DFT results

## Si–Ge bond cleavage in SiH2(OH)-GeH3 (a cluster model of SiGe) by HF2⁻ in aqueous solution, 3 additional explicit H₂O, etchant at 1 mol L⁻¹, associative reaction path
ωB97M-V/C-PCM//B3LYP-D4 results
remark: this method missed its lab check; the change with temperature is unreliable; ωB97M-V's barriers for Ge and SiGe are far above those from measured etch rates
base-10 logarithm of the per-bond Eyring rate in s⁻¹ at 80 °C and an etchant concentration of 1 mol L⁻¹: 3.8

## monoclinic ZrO2, N–Si complex (NO–SiZr), q = -1, 4-fold coordinated O site, host O–Zr bond lengths 2.15–2.27 Å
r2SCAN meta-GGA results
Bader charge of one O atom 1.9 Å from the defect center: -1.47 e
Bader charge of one O atom 2.1 Å from the defect center: -1.50 e
Bader charge of one O atom 2.4 Å from the defect center: -1.49 e
Bader charge of one Zr atom 2.5 Å from the defect center: 2.61 e
avg. Bader charge (2 O sites, 2.7 Å from defect center): -1.29 e
Bader charge of one Zr atom 2.8 Å from the defect center: 2.64 e

## (111)-oriented Si surface capped with H atoms, reaction Si3H8(g) + H* → Si2H5* + SiH4(g) (exchange with a surface group; the molecule's Si atom gives one of its own H atoms to the leaving group, and takes the surface's) at a surface Si atom, simulation box cross-sectional area: 1.15 nm2
HSE06-D3(BJ)//r²SCAN+rVV10 with a ωB97M-V cluster correction results
remark: not checked against measurements
reactant adsorption energy (negative if bound): -0.43 eV
reaction energy from separated reactants to separated products: -0.50 eV
reaction energy from isolated reactants to adsorbed products (before desorption): -0.74 eV
volatile by-product desorption energy: 0.23 eV

## Cu (space group Fm-3m), substitutional Sc atom (ScCu)
r2SCAN meta-GGA results
defect relaxation volume (216-site supercell): 9.7 Å3
shortest defect–Cu distance: 2.62 Å
Bader net charge of the scandium atom forming the defect: 1.51 e